Calculated properties

Cr2MnO4 in Fd-3m, no. 227 by r2SCAN+U -> shear elastic modulus 71 GPa, Young's modulus of elasticity 188 GPa
ZnY2Se4 in Fd-3m, no. 227 by r2SCAN+rVV10 -> calculated min. direct gap 0.62 eV